Calculations on the reaction Al(CH3)2* → AlCH3* + CH3* (decomposition of an adsorbed fragment; the group's CH3 moves to a surface Si atom that is three or more bonds from its site, and its Al atom bonds to a surface Si atom that is two bonds from its site) at the two atoms of one dimer (Si-Al(CH3)2 and Si-CH3) on otherwise clean Si(001)-2×1 (2.36 nm² cell) with transition-state theory on rev-vdW-DF2//r²SCAN+rVV10 (remark: r2SCAN+rVV10 missed its lab check on barriers; a state with two lone dangling bonds may have a lower, spin-polarized form; the surface rearranged as it relaxed) yield a common logarithm of the rate constant in s⁻¹ for going from the path's initial state over the barrier at 400 °C of 9.7, a common logarithm of the rate constant in s⁻¹ for going from the path's initial state over the barrier at 600 °C of 10.3, a common logarithm of the rate constant in s⁻¹ for going from the path's initial state over the barrier at 800 °C of 10.7 and a common logarithm of the rate constant in s⁻¹ for going from the path's initial state over the barrier at 1000 °C of 11.0.
With transition-state theory on HSE06-D3(BJ)//r²SCAN+rVV10, we obtain for the etch step (*O)2SiF2 + H2O(g) + H2O(g) → (*O)SiF2(OH) + *OH + H2O(g) (H2O breaking the Si-O back bond, with a second H2O as the proton's relay) on hydroxylated (0001) surface of α-quartz SiO2 with 9.7 geminal Si-OH groups per nm² (cell area 1.44 nm²) (remark: r2SCAN+rVV10 missed its lab check on barriers) a log10(k/s⁻¹) for barrier crossing from the adsorbed state at 25 °C of -14.7, a log10(k/s⁻¹) for barrier crossing from the adsorbed state at 250 °C of -4.3 and a log10(k/s⁻¹) for barrier crossing from the adsorbed state at 600 °C of 1.1.